Calculated properties

## Ge₄Sn (R3m)
r²SCAN results
wavenumber of the lowest-lying optical phonon at the Brillouin zone centre (negative if imaginary): 38.94 cm^-1

## PdCuAl₂ (P4/mmm), fixed PdCuZn₂ cell
r²SCAN results
wavenumber of the lowest-lying optical phonon at the Brillouin zone centre (negative if imaginary): 111.2 cm^-1

## In₂AlP₂Bi (P3̄m1)
GGA-PBEsol results
wavenumber of the lowest-lying optical phonon at the Brillouin zone centre (negative if imaginary): 48.35 cm^-1

## Bi₂GaO₄F (C2/m)
SevenNet-0 (machine-learned potential) results
wavenumber of the lowest-lying optical phonon at the Brillouin zone centre (negative if imaginary): 41.40 cm^-1

## CsGeSbI6 (P312), at 3 GPa
GGA-PBEsol results
wavenumber of the lowest-lying optical phonon at the Brillouin zone centre (negative if imaginary): -28.29 cm^-1

## Ba₅Sb₂OTe (P4/mmm), fixed Ba₅Sb₂OSe cell
HSE06 results
wavenumber of the lowest-lying optical phonon at the Brillouin zone centre (negative if imaginary): 30.91 cm^-1

## Sc₂TiGeC (P4/mmm)
MACE-MPA-0 (machine-learned potential) results
wavenumber of the lowest-lying optical phonon at the Brillouin zone centre (negative if imaginary): 72.26 cm^-1

## SnSiO₄ (I4̄), at a pressure of 5 GPa
GGA-PBEsol results
wavenumber of the lowest-lying optical phonon at the Brillouin zone centre (negative if imaginary): 126.7 cm^-1

## GaAl₂N₃ (Imm2)
r²SCAN results
wavenumber of the lowest-lying optical phonon at the Brillouin zone centre (negative if imaginary): 214.3 cm^-1
average lattice thermal conductivity at 300 K: 115.3 W/mK
κ_l,avg (300 K, no isotope scattering): 121.1 W/mK

## Cs₂MoOF₅ (I4mm), ε_biax = -2.4% in the (001) plane
HSE06 results
wavenumber of the lowest-lying optical phonon at the Brillouin zone centre (negative if imaginary): 32.25 cm^-1

## SrHfF₆ (Fm3̄m), initial space group: Fm-3m
GGA-PBEsol results
wavenumber of the lowest-lying optical phonon at the Brillouin zone centre (negative if imaginary): 29.55 cm^-1
mean high-frequency relative permittivity: 1.901
zero-frequency electronic refractive index (directional average): 1.379
extraordinary minus ordinary refractive index: 0.000

## CaLu₂O₄ (Cmcm)
PET-OMAD-S (machine-learned potential) results
wavenumber of the lowest-lying optical phonon at the Brillouin zone centre (negative if imaginary): 43.14 cm^-1
average lattice thermal conductivity at 300 K: 2.153 W/mK
κ_l,avg (300 K, no isotope scattering): 2.155 W/mK

## Hf₂CTe (R3̄m)
PET-MAD-S 1.6 (machine-learned potential) results
wavenumber of the lowest-lying optical phonon at the Brillouin zone centre (negative if imaginary): 110.7 cm^-1

## LaAu₄ (I4/mmm)
PET-OMat-S (machine-learned potential) results
wavenumber of the lowest-lying optical phonon at the Brillouin zone centre (negative if imaginary): 20.60 cm^-1

## InAl₃PSb₃ (R3m), fixed GaAl₃PSb₃ cell
r²SCAN results
wavenumber of the lowest-lying optical phonon at the Brillouin zone centre (negative if imaginary): 39.99 cm^-1

## CuInGa4Te8 (P-42m)
GGA-PBEsol results
wavenumber of the lowest-lying optical phonon at the Brillouin zone centre (negative if imaginary): 38.59 cm^-1
average lattice thermal conductivity at 300 K: 3.021 W/mK
phonon thermal conductivity κ_ph in the plane normal to c at 300 K: 3.328 W/mK
lattice thermal conductivity in the c direction at 300 K: 2.409 W/mK
κ_l,avg (300 K, no isotope scattering): 3.065 W/mK